Calculated properties

Within r²SCAN, Ba₂Ir₃Al₉ [C2/c] is found to have a minimum iridium–aluminum bond distance d_min of 2.58 Å, a first-neighbor distance r(Al–Al) of 2.61 Å and a minimum barium–aluminum bond distance d_min of 3.14 Å. Y3ScSb2 [Ibam] was studied in r2SCAN+rVV10, where its minimum yttrium–scandium bond distance d_min equals 3.10 Å and its minimum yttrium–antimony bond distance d_min equals 3.12 Å.